Computed values

In6WO12 (#148), interstitial In, growth conditions giving the lowest defect formation energy; r2SCAN with HSE06 band edges; midgap formation energy -0.03 eV
Zr3TiO8 (I-42m), Al on Ti's site, in the growth that favours it most; r2SCAN with HSE06 band edges; midgap formation energy 0.22 eV